{"compound": "YSbS3(010)", "space_group": "P2_1/m, No. 11", "system": "6.1 Å thick film", "method": "HISS", "remark": "doubtful: it includes the strain energy of another functional's geometry", "surface energy per unit area [J/m^2]": 0.59}
{"compound": "Ru2NiGeSi2(110)", "space_group": "P4/mmm, No. 123", "system": "4.2 Å thick film", "method": "MACE-MPA-0 (machine-learned potential)", "surface energy per unit area [J/m^2]": 1.21}
{"compound": "Hf2Ni3Cu4(001)", "space_group": "C2/m, No. 12", "system": "18.1 Å thick film", "method": "SevenNet-l3i5 (machine-learned potential)", "surface energy per unit area [J/m^2]": 1.53}
{"compound": "Y3Te2S2(001)", "space_group": "C2/m, No. 12", "system": "7.2 Å thick film", "method": "DFT-PBEsol", "surface energy per unit area [J/m^2]": 0.43}
{"compound": "aluminum(001)", "space_group": "P4_132, No. 213", "system": "8.7 Å thick film", "method": "EAM (force field)", "surface energy per unit area [J/m^2]": 0.94, "lab value": "Al (fcc, Fm-3m): mean surface energy = 1.14 J/m²"}
{"compound": "Y2Ni2Sn(010)", "space_group": "Immm, No. 71", "system": "11.1 Å thick film", "method": "DFT (LDA)", "remark": "doubtful: it includes the strain energy of another functional's geometry", "surface energy per unit area [J/m^2]": 1.46}
{"compound": "CrPd8(100)", "space_group": "I4/mmm, No. 139", "system": "16.4 Å thick film", "method": "DFT-PBEsol", "remark": "not the ground state", "surface energy per unit area [J/m^2]": 2.06}
{"compound": "HfMoSb4(010)", "space_group": "Cm, No. 8", "system": "3.6 Å thick film", "method": "DFT-r2SCAN", "surface energy per unit area [J/m^2]": 0.95}
{"compound": "Ta2Nb2Ru(110)", "space_group": "I4/mmm, No. 139", "system": "4.5 Å thick film", "method": "SevenNet-l3i5 (machine-learned potential)", "surface energy per unit area [J/m^2]": 1.94}
{"compound": "Ni6GeTe2(100)", "space_group": "I4mm, No. 107", "system": "3.7 Å thick film", "method": "SevenNet-l3i5 (machine-learned potential)", "surface energy per unit area [J/m^2]": 1.01}
{"compound": "Mn2FeAl3(101)", "space_group": "P4/mmm, No. 123", "system": "8.1 Å thick film", "method": "SevenNet-0 (machine-learned potential)", "surface energy per unit area [J/m^2]": 1.96}
{"compound": "Sr2Ni3(110)", "space_group": "Cmce, No. 64", "system": "6.7 Å thick film", "method": "DFT-r2SCAN", "surface energy per unit area [J/m^2]": 0.97}
{"compound": "Rb5Cl4I(100)", "space_group": "C2/m, No. 12", "system": "6.8 Å thick film", "method": "PET-OMat-S (machine-learned potential)", "surface energy per unit area [J/m^2]": 0.28}
{"compound": "Co2ZnAl3(110)", "space_group": "P4/mmm, No. 123", "system": "8.1 Å thick film", "method": "DFT-PBEsol", "surface energy per unit area [J/m^2]": 1.69}
{"compound": "rubidium hexafluorobismuthate(11-20)", "space_group": "R-3, No. 148", "system": "11.7 Å thick film", "method": "SevenNet-l3i5 (machine-learned potential)", "surface energy per unit area [J/m^2]": 0.05}
{"compound": "Co3Zn(110)", "space_group": "P4/mmm, No. 123", "system": "8.9 Å thick film", "method": "PET-OMat-S (machine-learned potential)", "surface energy per unit area [J/m^2]": 2.05}
{"compound": "Y2CuO4", "space_group": "Cmce", "system": "(110) surface, 12.3 Å film", "method": "DFT-PBEsol", "surface energy per unit area [J/m^2]": 1.59}
{"compound": "Sc6BiSe3", "space_group": "P21/m", "system": "(100) surface, 10.0 Å film", "method": "DFT-r2SCAN", "surface energy per unit area [J/m^2]": 0.91}
{"compound": "RuPt2Al4(11-20)", "space_group": "R-3m, No. 166", "system": "10.5 Å thick film", "method": "PET-MAD-S 1.6 (machine-learned potential)", "surface energy per unit area [J/m^2]": 1.81}
{"compound": "BeCdSe2(100)", "space_group": "Pna2_1, No. 33", "system": "6.7 Å thick film", "method": "DFT-HSE06", "surface energy per unit area [J/m^2]": 0.32}
{"compound": "Ti2Nb2C3N", "space_group": "R-3m", "system": "(11-20) surface, 4.6 Å film", "method": "DFT-HSE06", "remark": "doubtful: it includes the strain energy of another functional's geometry", "surface energy per unit area [J/m^2]": 3.53}
{"compound": "LiRuO3(11-20)", "space_group": "R-3c, No. 167", "system": "7.6 Å thick film", "method": "DFT-r2SCAN", "surface energy per unit area [J/m^2]": 1.23}
{"compound": "WSi2C3(010)", "space_group": "Imm2, No. 44", "system": "9.6 Å thick film", "method": "HISS", "remark": "doubtful: it includes the strain energy of another functional's geometry", "surface energy per unit area [J/m^2]": 1.32}
{"compound": "MnSn(10-10)", "space_group": "P6/mmm, No. 191", "system": "16.9 Å thick film", "method": "HISS", "remark": "doubtful: it includes the strain energy of another functional's geometry", "surface energy per unit area [J/m^2]": 0.35}